Simulation summary

| Crystal | Space group | Case | Functional | Remark | Result |
|---|---|---|---|---|---|
| diamond cubic elemental silicon | - | complex of boron on a lattice site and indium on a lattice site, charge-state-specific ground-state geometry | hybrid DFT (HSE06) | the spin is unsure | transition level above the valence band top at a hydrostatic volume change of -1.5% (0/-1) 0.231 eV; transition level above the valence band top at a hydrostatic volume change of +1.5% (0/-1) 0.265 eV; transition level above the valence band top at -2% biaxial strain in the (001) plane in the most favourable orientation (0/-1) 0.167 eV; transition level above the valence band top at +2% biaxial strain in the (001) plane in the most favourable orientation (0/-1) 0.131 eV; transition level above the valence band top at -1% strain under uniaxial stress along [110] in the most favourable orientation (0/-1) 0.193 eV; transition level above the valence band top at +1% strain under uniaxial stress along [110] in the most favourable orientation (0/-1) 0.229 eV |
| 3C-carborundum | F-43m | complex of boron at the carbon position and boron at the carbon position, charge-state-specific ground-state geometry | hybrid DFT (HSE06) | not checked against measurements | transition level above the valence band top at a hydrostatic volume change of -1.5% (0/-1) 1.224 eV; transition level above the valence band top at a hydrostatic volume change of +1.5% (0/-1) 1.163 eV; transition level above the valence band top at -2% biaxial strain in the (001) plane in the most favourable orientation (0/-1) 1.379 eV; transition level above the valence band top at +2% biaxial strain in the (001) plane in the most favourable orientation (0/-1) 1.079 eV; transition level above the valence band top at -1% strain under uniaxial stress along [110] in the most favourable orientation (0/-1) 1.269 eV; transition level above the valence band top at +1% strain under uniaxial stress along [110] in the most favourable orientation (0/-1) 1.162 eV |
| monoclinic hafnium(IV) oxide | P21/c | rhodium at the hafnium position, charge-state-specific ground-state geometry | hybrid DFT (HSE06) | the spin is unsure; the supercell may bias an open shell's anisotropy; not checked against measurements | transition level above the valence band top at a hydrostatic volume change of -1.5% (+1/0) 0.884 eV; transition level above the valence band top at a hydrostatic volume change of +1.5% (+1/0) 0.909 eV; transition level above the valence band top at -2% biaxial strain in the (001) plane (+1/0) 0.997 eV; transition level above the valence band top at +2% biaxial strain in the (001) plane (+1/0) 0.817 eV; transition level above the valence band top at -1% strain under uniaxial stress along [100] (+1/0) 0.925 eV; transition level above the valence band top at +1% strain under uniaxial stress along [100] (+1/0) 0.861 eV |
| c-diindium trioxide | - | cadmium at the indium position, charge-state-specific ground-state geometry | hybrid DFT (HSE06) | the supercell may bias an open shell's anisotropy; not checked against measurements | transition level above the valence band top at a hydrostatic volume change of -1.5% (0/-1) 0.913 eV; transition level above the valence band top at a hydrostatic volume change of +1.5% (0/-1) 0.861 eV; transition level above the valence band top at -2% biaxial strain in the (001) plane in the most favourable orientation (0/-1) 0.890 eV; transition level above the valence band top at +2% biaxial strain in the (001) plane in the most favourable orientation (0/-1) 0.839 eV; transition level above the valence band top at -1% strain under uniaxial stress along [110] in the most favourable orientation (0/-1) 0.897 eV; transition level above the valence band top at +1% strain under uniaxial stress along [110] in the most favourable orientation (0/-1) 0.887 eV |